Calculated properties

At the r2SCAN level, TiWP2 (Imm2) shows an interband ε2 (3 eV) of 15 and an interband ε2 (5 eV) of 14.
According to r2SCAN, HfCoSi (P4/nmm) has an interband ε2 (0.5 eV) of 7.8, an interband ε2 (0.75 eV) of 29, an interband ε2 (1 eV) of 33, an interband ε2 (1.25 eV) of 28, an interband ε2 (1.5 eV) of 38 and an interband ε2 (2 eV) of 19.
According to r2SCAN, Al6Mg2Y (P6/mmm) has an interband ε2 (3 eV) of 15 and an interband ε2 (5 eV) of 3.7.
At the r2SCAN level, FeMgRh2 (P4/mmm) shows an interband ε2 (0.5 eV) of 11, an interband ε2 (0.75 eV) of 11, an interband ε2 (1 eV) of 19, an interband ε2 (1.25 eV) of 25, an interband ε2 (1.5 eV) of 31 and an interband ε2 (2 eV) of 25.
According to r2SCAN+rVV10, Sr2AuAs (Amm2) has an interband ε2 (0.5 eV) of 11, an interband ε2 (0.75 eV) of 8.2, an interband ε2 (1 eV) of 5.0, an interband ε2 (1.25 eV) of 5.5, an interband ε2 (1.5 eV) of 5.7 and an interband ε2 (2 eV) of 9.6.
According to r2SCAN, LuFe2B2 (I4/mmm) has an interband ε2 (3 eV) of 15 and an interband ε2 (5 eV) of 6.7.
At the r2SCAN level, BaBiP2Pd4 (P4/mmm) shows an interband ε2 (0.5 eV) of 31, an interband ε2 (0.75 eV) of 19, an interband ε2 (1 eV) of 18, an interband ε2 (1.25 eV) of 24, an interband ε2 (1.5 eV) of 25 and an interband ε2 (2 eV) of 12.
According to r2SCAN, CuAu3GaAl (P21/m) has an interband ε2 (0.5 eV) of 115, an interband ε2 (0.75 eV) of 83, an interband ε2 (1 eV) of 52, an interband ε2 (1.25 eV) of 38, an interband ε2 (1.5 eV) of 31 and an interband ε2 (2 eV) of 19.
At the r2SCAN level, Sc2CoPt (P4/mmm) shows an interband ε2 (0.5 eV) of 15, an interband ε2 (0.75 eV) of 17, an interband ε2 (1 eV) of 16, an interband ε2 (1.25 eV) of 14, an interband ε2 (1.5 eV) of 14 and an interband ε2 (2 eV) of 13.
According to r2SCAN, copper(I) selenide (P4212) has an interband ε2 (0.5 eV) of 16, an interband ε2 (0.75 eV) of 9.5, an interband ε2 (1 eV) of 7.2, an interband ε2 (1.25 eV) of 6.2, an interband ε2 (1.5 eV) of 6.1 and an interband ε2 (2 eV) of 5.3.
According to r2SCAN, Cu5Ni6Sb (P2/m) has an interband ε2 (3 eV) of 10 and an interband ε2 (5 eV) of 7.1.
At the r2SCAN level, GaPd6Se2 (I4mm) shows an interband ε2 (0.5 eV) of 51, an interband ε2 (0.75 eV) of 37, an interband ε2 (1 eV) of 44, an interband ε2 (1.25 eV) of 38, an interband ε2 (1.5 eV) of 38 and an interband ε2 (2 eV) of 23.
At the r2SCAN level, Cu2Ge (P-62m) shows an interband ε2 (3 eV) of 16 and an interband ε2 (5 eV) of 7.8.
At the r2SCAN level, Mg2Pd2Zr (Cmmm) shows an interband ε2 (3 eV) of 10 and an interband ε2 (5 eV) of 6.1.
At the r2SCAN level, Ag3Ca2Rh (R-3m) shows an interband ε2 (0.5 eV) of 43, an interband ε2 (0.75 eV) of 51, an interband ε2 (1 eV) of 30, an interband ε2 (1.25 eV) of 19, an interband ε2 (1.5 eV) of 25 and an interband ε2 (2 eV) of 22.
According to r2SCAN, In3Sn (Immm) has an interband ε2 (3 eV) of 4.6 and an interband ε2 (5 eV) of 1.4.
According to r2SCAN, Nb9PdAs7 (P-6) has an interband ε2 (0.5 eV) of 86, an interband ε2 (0.75 eV) of 56, an interband ε2 (1 eV) of 39, an interband ε2 (1.25 eV) of 32, an interband ε2 (1.5 eV) of 27 and an interband ε2 (2 eV) of 20.
At the r2SCAN level, HfCoPdGa (F-43m) shows an interband ε2 (0.5 eV) of 13, an interband ε2 (0.75 eV) of 18, an interband ε2 (1 eV) of 38, an interband ε2 (1.25 eV) of 24, an interband ε2 (1.5 eV) of 22 and an interband ε2 (2 eV) of 14.
According to r2SCAN, CoIr4Ru4 (I4/mmm) has an interband ε2 (3 eV) of 22 and an interband ε2 (5 eV) of 6.0.
At the r2SCAN level, DyNi4B (P6/mmm) shows an interband ε2 (0.5 eV) of 78, an interband ε2 (0.75 eV) of 62, an interband ε2 (1 eV) of 45, an interband ε2 (1.25 eV) of 31, an interband ε2 (1.5 eV) of 29 and an interband ε2 (2 eV) of 26.
At the r2SCAN level, Pd2Au3In2 (C2/m) shows an interband ε2 (3 eV) of 9.1 and an interband ε2 (5 eV) of 6.3.
At the r2SCAN level, Cu4Ge3SnSr2 (P-4m2) shows an interband ε2 (0.5 eV) of 51, an interband ε2 (0.75 eV) of 28, an interband ε2 (1 eV) of 19, an interband ε2 (1.25 eV) of 21, an interband ε2 (1.5 eV) of 14 and an interband ε2 (2 eV) of 7.2.
At the r2SCAN level, MoNbW6 (Cmmm) shows an interband ε2 (0.5 eV) of 22, an interband ε2 (0.75 eV) of 22, an interband ε2 (1 eV) of 25, an interband ε2 (1.25 eV) of 31, an interband ε2 (1.5 eV) of 31 and an interband ε2 (2 eV) of 25.
According to r2SCAN, Al2BaZn6 (P4/mmm) has an interband ε2 (3 eV) of 13 and an interband ε2 (5 eV) of 3.2.
At the r2SCAN level, Ca2GaSi3 (Fmmm) shows an interband ε2 (0.5 eV) of 22, an interband ε2 (0.75 eV) of 24, an interband ε2 (1 eV) of 42, an interband ε2 (1.25 eV) of 21, an interband ε2 (1.5 eV) of 10 and an interband ε2 (2 eV) of 5.1.
At the r2SCAN level, Ba2SrGe2 (Immm) shows an interband ε2 (3 eV) of 10 and an interband ε2 (5 eV) of 4.3.
According to r2SCAN+rVV10, Ag2AsSnTe4 (P2/m) has an interband ε2 (3 eV) of 21 and an interband ε2 (5 eV) of 2.8.
At the r2SCAN level, Ga3Rh4Sr2Zn (P-4m2) shows an interband ε2 (0.5 eV) of 71, an interband ε2 (0.75 eV) of 51, an interband ε2 (1 eV) of 36, an interband ε2 (1.25 eV) of 27, an interband ε2 (1.5 eV) of 27 and an interband ε2 (2 eV) of 18.
According to r2SCAN, Al6NbTa (P4/mmm) has an interband ε2 (3 eV) of 33 and an interband ε2 (5 eV) of 15.
According to r2SCAN, InRh3 (I4/mmm) has an interband ε2 (0.5 eV) of 100, an interband ε2 (0.75 eV) of 77, an interband ε2 (1 eV) of 65, an interband ε2 (1.25 eV) of 55, an interband ε2 (1.5 eV) of 47 and an interband ε2 (2 eV) of 34.
According to r2SCAN, AgSr (Cmcm) has an interband ε2 (0.5 eV) of 24, an interband ε2 (0.75 eV) of 46, an interband ε2 (1 eV) of 23, an interband ε2 (1.25 eV) of 17, an interband ε2 (1.5 eV) of 12 and an interband ε2 (2 eV) of 9.3.
At the r2SCAN level, CPtTi2 (R-3m) shows an interband ε2 (0.5 eV) of 56, an interband ε2 (0.75 eV) of 50, an interband ε2 (1 eV) of 47, an interband ε2 (1.25 eV) of 26, an interband ε2 (1.5 eV) of 19 and an interband ε2 (2 eV) of 11.